Calculated properties

InGa₁₄Sn in No. 38 was studied in r2SCAN, where its plasma frequency equals 7.19 eV, its rms Fermi velocity equals 10.5 ×10⁵ m/s, its resistivity times mean free path equals 10.8 ×10⁻¹⁶ Ω m², its lowest plasma frequency equals 6.02 eV, its highest plasma frequency equals 9.03 eV and its resistivity times mean free path along best axis equals 7.36 ×10⁻¹⁶ Ω m².